thermal ALD of W on W(110) from WBr5, then HI, then H2 (doses: 10 Pa for 2 s then 100 Pa for 10 s then 100 Pa for 10 s, with 5 s purges) was studied in a mean-field microkinetic model on optB88-vdW//rev-vdW-DF2 (worse than guessing on published processes) (remark: this model missed its lab check; depends on steps whose barriers are unknown; no growth of W; that may be false, as this functional puts deposition too far uphill; the outcome rests on a by-product's vapour pressure, which is very unsure; a gap in growth may be false, as a full layer can jam in the model), where its net growth per cycle of tungsten at a deposition temperature of 200 °C equals 0.00 atoms/nm².